{"compound": "tetragonal Ag2 Ca2 Sc1", "space_group": "P4/mbm", "method": "r2SCAN meta-GGA", "permittivity at 633 nm (ε1)": -9.8, "permittivity at 633 nm (ε2)": 14}
{"compound": "cubic Ag1 Au2 In1", "space_group": "Fm-3m", "method": "r2SCAN meta-GGA", "permittivity at 633 nm (ε1)": -12, "permittivity at 633 nm (ε2)": 15}
{"compound": "tetragonal Al1 Au2 Mg1 Sr1", "space_group": "I-4m2", "method": "r2SCAN meta-GGA", "permittivity at 633 nm (ε1)": -18, "permittivity at 633 nm (ε2)": 12}
{"compound": "tetragonal Fe5 Ni1 Rh2", "space_group": "I4/mmm", "method": "r2SCAN meta-GGA", "permittivity at 633 nm (ε1)": 1.7, "permittivity at 633 nm (ε2)": 21}
{"compound": "LaMg2Ni", "space_group": "Cmcm", "method": "r2SCAN meta-GGA", "permittivity at 633 nm (ε1)": -6.1, "permittivity at 633 nm (ε2)": 26}
{"compound": "Cs2Sc2Sb2S", "space_group": "I4/mmm", "method": "r2SCAN+rVV10", "permittivity at 633 nm (ε1)": 9.2, "permittivity at 633 nm (ε2)": 5.5}
{"compound": "tetragonal Ba1 Cu1 Ge2 Pd1", "space_group": "I-4m2", "method": "r2SCAN meta-GGA", "permittivity at 633 nm (ε1)": -4.8, "permittivity at 633 nm (ε2)": 15}
{"compound": "cubic Ba2 O6 Re1 Sm1", "space_group": "Fm-3m", "method": "r2SCAN meta-GGA", "permittivity at 633 nm (ε1)": 2.7, "permittivity at 633 nm (ε2)": 0.06}